DFT results

## ordered Cd0.5Zn0.5SnO3 [R3], biaxial ε_∥ = -0.75%, (10-10) plane
DFT-PBEsol results
c: 14.30 Å
ρ_calc: 7.016 g/cm^3
average nearest-neighbor distance ⟨d_NN⟩: 2.059 Å
shortest bond length from Cd to its first coordination sphere: 2.189 Å
maximum first-shell Cd–neighbour separation r_max: 2.485 Å
ε_⊥ (normal to the (10-10) plane): 0.704 %

## Sr3CuFe2O6 [P4/mmm], +1.5% uniaxial deformation along [100]
DFT-PBE results
c: 10.60 Å
ρ_calc: 5.332 g/cm^3
average nearest-neighbor distance ⟨d_NN⟩: 2.130 Å
shortest bond length from Cu to its first coordination sphere: 1.960 Å
maximum first-shell Cu–neighbour separation r_max: 2.001 Å
mean transverse normal strain: -0.420 %

## HfMoN2 [P-3m1], biaxial ε_∥ = -1.6%, (10-10) plane
DFT-PBE results
c: 5.714 Å
ρ_calc: 11.62 g/cm^3
average nearest-neighbor distance ⟨d_NN⟩: 2.213 Å
shortest bond length from Mo to its first coordination sphere: 2.201 Å
maximum first-shell Mo–neighbour separation r_max: 2.205 Å
ε_⊥ (normal to the (10-10) plane): 1.175 %

## ordered Hf0.75Zr0.25O2 [P-4m2], biaxial ε_∥ = +1%, (100) plane
DFT-r2SCAN results
c: 10.48 Å
ρ_calc: 9.357 g/cm^3
average nearest-neighbor distance ⟨d_NN⟩: 2.053 Å
shortest bond length from O to its first coordination sphere: 2.044 Å
maximum first-shell O–neighbour separation r_max: 2.074 Å
ε_⊥ (normal to the (100) plane): -0.775 %

## SnZnO2 [P4mm]
r²SCAN+rVV10 results
remark: doubtful
c: 4.569 Å

## ordered Hf0.5Zr0.5O2 [P-4m2], biaxial ε_∥ = +1.2%, (100) plane
DFT-PBE results
c: 5.326 Å
ρ_calc: 7.987 g/cm^3
average nearest-neighbor distance ⟨d_NN⟩: 2.063 Å
shortest bond length from Hf to its first coordination sphere: 2.053 Å
maximum first-shell Hf–neighbour separation r_max: 2.071 Å
ε_⊥ (normal to the (100) plane): -0.939 %

## CdIn2Se4 [P-42m], -3.6% uniaxial strain along [100]
DFT-PBEsol results
c: 5.987 Å
ρ_calc: 5.554 g/cm^3
average nearest-neighbor distance ⟨d_NN⟩: 2.608 Å
shortest bond length from Cd to its first coordination sphere: 2.639 Å
maximum first-shell Cd–neighbour separation r_max: 2.639 Å
mean transverse normal strain: 1.529 %
experimental value: unstrained CdIn2Se4 (P-42m): density 5.54 g/cm³ (direct experimental density, not x-ray); unstrained CdIn2Se4 (α, P-42m): a = 5.81, c = 5.81 Å (300 K)

## Sr3Co2O5Br2 [I4/mmm]
DFT-PBEsol results
remark: doubtful
c: 26.30 Å

## CuAgInSn [P3m1], +2% biaxial strain in the (10-10) plane
DFT-PBEsol results
c: 5.359 Å
ρ_calc: 7.949 g/cm^3
average nearest-neighbor distance ⟨d_NN⟩: 2.613 Å
shortest bond length from Cu to its first coordination sphere: 2.576 Å
ε_⊥ (normal to the (10-10) plane): -1.981 %

## Tb2BiO2 [I4/mmm], biaxial ε_∥ = -3%, (100) plane
DFT-PBE results
c: 13.24 Å
ρ_calc: 9.172 g/cm^3
average nearest-neighbor distance ⟨d_NN⟩: 2.487 Å
shortest bond length from O to its first coordination sphere: 2.226 Å
maximum first-shell O–neighbour separation r_max: 2.273 Å
ε_⊥ (normal to the (100) plane): 2.334 %
experimental value: unstrained Tb2BiO2 (ThCr2Si2 type, I4/mmm): a = 3.9, c = 13.326 Å (polycrystal, powder XRD Rietveld)

## TaNbMoP3 [R3], biaxial ε_∥ = +1.6%, (10-10) plane
DFT-PBEsol results
c: 9.952 Å
ρ_calc: 8.355 g/cm^3
average nearest-neighbor distance ⟨d_NN⟩: 2.502 Å
shortest bond length from Ta to its first coordination sphere: 2.507 Å
maximum first-shell Ta–neighbour separation r_max: 2.526 Å
ε_⊥ (normal to the (10-10) plane): -1.327 %

## VNbO4 [I-4m2], biaxial ε_∥ = +1%, (100) plane
DFT-PBEsol results
c: 9.731 Å
ρ_calc: 4.761 g/cm^3
average nearest-neighbor distance ⟨d_NN⟩: 1.967 Å
shortest bond length from O to its first coordination sphere: 1.960 Å
maximum first-shell O–neighbour separation r_max: 2.038 Å
ε_⊥ (normal to the (100) plane): -0.903 %

## NaIO2Br2 [Cmcm]
DFT-PBEsol results
remark: doubtful
c: 8.925 Å

## Lu2AsPO8 [I-4m2], biaxial ε_∥ = +1.6%, (100) plane
DFT-PBEsol results
c: 6.151 Å
ρ_calc: 6.681 g/cm^3
average nearest-neighbor distance ⟨d_NN⟩: 1.730 Å
shortest bond length from Lu to its first coordination sphere: 2.172 Å
maximum first-shell Lu–neighbour separation r_max: 2.421 Å
ε_⊥ (normal to the (100) plane): -0.819 %

## bismuth orthovanadate (BiVO4) [P-4m2], under an applied pressure of 10 GPa
DFT-PBE results
remark: doubtful
c: 5.803 Å

## tetragonal perovskite barium titanium oxide, biaxial ε_∥ = +3%, (100) plane
DFT-PBEsol results
c: 4.182 Å
ρ_calc: 5.840 g/cm^3
average nearest-neighbor distance ⟨d_NN⟩: 2.081 Å
shortest bond length from Ti to its first coordination sphere: 1.807 Å
maximum first-shell Ti–neighbour separation r_max: 2.375 Å
ε_⊥ (normal to the (100) plane): -1.974 %
experimental value: unstrained BaTiO3 (perovskite, P4mm): density 6.02 g/cm³; unstrained BaTiO3 (tetragonal, P4mm): c = 4.036 Å (293 K)

## ordered Hf0.5Ti0.5N [P-6m2], biaxial ε_∥ = -2%, (10-10) plane
DFT-PBEsol results
c: 5.437 Å
ρ_calc: 10.21 g/cm^3
average nearest-neighbor distance ⟨d_NN⟩: 2.160 Å
shortest bond length from N to its first coordination sphere: 2.140 Å
maximum first-shell N–neighbour separation r_max: 2.223 Å
ε_⊥ (normal to the (10-10) plane): 1.069 %

## ordered NiGe0.25Si0.75 [R3], biaxial ε_∥ = -1.5%, (10-10) plane
DFT-PBE results
c: 7.895 Å
ρ_calc: 6.874 g/cm^3
average nearest-neighbor distance ⟨d_NN⟩: 2.376 Å
shortest bond length from Ni to its first coordination sphere: 2.350 Å
maximum first-shell Ni–neighbour separation r_max: 2.913 Å
ε_⊥ (normal to the (10-10) plane): 1.758 %

## CdCoO2 [R-3m], biaxial ε_∥ = -3.6%, (11-20) plane
DFT-PBEsol results
c: 15.52 Å
ρ_calc: 7.812 g/cm^3
average nearest-neighbor distance ⟨d_NN⟩: 2.081 Å
shortest bond length from O to its first coordination sphere: 2.018 Å
maximum first-shell O–neighbour separation r_max: 2.345 Å
ε_⊥ (normal to the (11-20) plane): 6.516 %

## Mn6AgZnN2 [P4/mmm], +0.8% uniaxial strain along [100]
DFT-PBEsol results
c: 7.687 Å
ρ_calc: 8.049 g/cm^3
average nearest-neighbor distance ⟨d_NN⟩: 2.042 Å
shortest bond length from Mn to its first coordination sphere: 1.882 Å
maximum first-shell Mn–neighbour separation r_max: 1.944 Å
mean transverse normal strain: -0.231 %

## ordered Na0.5Li0.5NbO3 [R3], biaxial ε_∥ = -1.5%, (11-20) plane
DFT-PBEsol results
c: 14.60 Å
ρ_calc: 4.441 g/cm^3
average nearest-neighbor distance ⟨d_NN⟩: 1.951 Å
shortest bond length from Li to its first coordination sphere: 2.140 Å
maximum first-shell Li–neighbour separation r_max: 2.268 Å
ε_⊥ (normal to the (11-20) plane): 0.983 %

## Co3Ni4Cu [P3m1], -3% biaxial strain in the (10-10) plane
DFT-PBEsol results
c: 15.61 Å
ρ_calc: 9.717 g/cm^3
average nearest-neighbor distance ⟨d_NN⟩: 2.381 Å
shortest bond length from Cu to its first coordination sphere: 2.383 Å
maximum first-shell Cu–neighbour separation r_max: 2.487 Å
ε_⊥ (normal to the (10-10) plane): 2.646 %

## CoNiSi4 [P4/mmm], +1.5% uniaxial strain along [100]
DFT-PBE results
c: 5.318 Å
ρ_calc: 4.864 g/cm^3
average nearest-neighbor distance ⟨d_NN⟩: 2.326 Å
shortest bond length from Si to its first coordination sphere: 2.318 Å
maximum first-shell Si–neighbour separation r_max: 2.717 Å
mean transverse normal strain: -0.396 %

## MoSO6 [Pmn21], under an applied pressure of 1.5 GPa
rev-vdW-DF2 results
remark: doubtful
c: 4.124 Å